DFT results

Within r2SCAN, tetragonal ScZn2In in P4/mmm is found to have a Re εr at 633 nm wavelength of -1.1 and an optical dielectric constant (imaginary part, 633 nm) of 18.

Within r2SCAN, antiperovskite Ce3AlC is found to have a Re εr at 633 nm wavelength of -1.3 and an optical dielectric constant (imaginary part, 633 nm) of 18.

Within r2SCAN, Sr2Au7Ge in P-4m2 is found to have a Re εr at 633 nm wavelength of -9.1 and an optical dielectric constant (imaginary part, 633 nm) of 13.

Within r2SCAN, Y6Ag5Sn in Immm is found to have a Re εr at 633 nm wavelength of -1.4 and an optical dielectric constant (imaginary part, 633 nm) of 11.